Computed values

We ran r²SCAN+rVV10 on Ba2CdSe3 in Pnma and found that its net magnetic moment μ is 0.0 μB per atom.